{"formula": "V_O near the a-Al2O3/bixbyite-In2O3(001) interface", "case": "at a depth of 0.0 Å in amorphous Al2O3 from interface 2", "xc": "DFT-r2SCAN", "remark": "one site in one model; one charge is only metastable; the defect moves or rebonds away from this site; includes a wider rearrangement of the stack; a lower structure may be missing; the same calculation in HSE06 missed its lab check", "transition level above valence band of bixbyite In2O3 (+2/0) [eV]": 1.90}